SrNi5P3 (space group Cmcm) by DFT-r2SCAN → plasma frequency 2.63 eV, rms Fermi velocity 2.75 ×10⁵ m/s, resistivity times mean free path 21.4 ×10⁻¹⁶ Ω m², lowest plasma frequency 2.15 eV, highest plasma frequency 3.21 eV, resistivity times mean free path along best axis 15.4 ×10⁻¹⁶ Ω m²
C10H8CoN8O2 (space group P-1) by r2SCAN+rVV10 → electron density of states mass 3.6 m_e, effective density of conduction states at 300 K 1.7e+20 per cm³, distance to the next conduction band of its spin 0.04 eV, hole mass 5.2 m_e, hole density of states mass 5.1 m_e, effective density of valence states at 300 K 2.9e+20 per cm³
ordered Ba1.5Ca0.5Zn (space group P4/mmm) by DFT-r2SCAN → elastic constant (C11) 33.9 GPa, elastic constant (C12) 8.4 GPa, elastic constant (C13) 10.5 GPa, elastic constant (C33) 27.1 GPa, elastic constant (C44) 12.4 GPa, elastic constant (C66) 11.6 GPa
MgPt7Si2 (space group I4/mmm) by DFT-r2SCAN → shear modulus 74.1 GPa, Young's modulus 200 GPa, Poisson ratio 0.35, density 15.6 g/cm³, hydrostatic bulk modulus 215 GPa, universal anisotropy index 0.45
Ta4W3 (space group I4/mmm) by DFT-r2SCAN → interband ε2 (3 eV) 18, interband ε2 (5 eV) 17
V8W3Al (space group R3m) by DFT-r2SCAN → states at the Fermi level 0.93 per eV per atom
Cs2SrGeCl6 (space group Fm-3m) by r2SCAN+rVV10 → energy of formation -2.1 eV per atom
BaCa2Mg (space group P4mm) by DFT-r2SCAN → field gradient Vzz (Ba) -3.22 ×10²¹ V/m², field gradient's asymmetry (Ba) 0.00, quadrupole coupling size (Ba) 18.4 MHz, highest NQR line (Ba) 9.20 MHz, field gradient Vzz (Mg) -0.12 ×10²¹ V/m², field gradient's asymmetry (Mg) 0.00
PbTiO3 (space group C2/m) by r2SCAN+rVV10 shifted to the HSE06 gap → refractive index at 589 nm (along b) 2.45, refractive index at 589 nm (at 42° from a) 2.46, refractive index at 589 nm (at 33° from c) 2.71 [observed: PbTiO3 (P4mm): refractive index 2.52 (in the basal plane, n_infinity, electronic long-wavelength limit)]
LaZrTa3O11 (space group C2) by DFT-r2SCAN → electrons per atom (filled shells, Ta 5d) 2.3, band centre from the valence band top (filled shells, Ta 5d) -3.81 eV, electrons per atom (filled shells, O 2p) 4.9, band centre from the valence band top (filled shells, O 2p) -2.38 eV
KAg2F3 (space group Cmc21) by DFT-r2SCAN → energy of formation -1.7 eV per atom
C12H7CuF5N (space group P-1) by r2SCAN+rVV10 → volume 10 Å³ per atom
Fr2AgMoCl6 (space group Fm-3m) by r2SCAN+U+rVV10 → mean spins with what they induce (Mo) 3 μB
CaTiPd6 (space group P4/mmm) by DFT-r2SCAN → nearest neighbours (Pd–Pd) 2.71 Å, nearest neighbours (Ti–Pd) 2.71 Å, nearest neighbours (Ca–Pd) 2.83 Å
VW2MoCr (space group P21/m) by DFT-r2SCAN → hydrostatic bulk modulus 239 GPa
Sr3Zn4Sn4 (space group Immm) by DFT-r2SCAN → absorption of a small sphere in water (400 to 700 nm) 16 μm²/μm³, absorption of a small sphere in water (700 to 1350 nm) 6.9 μm²/μm³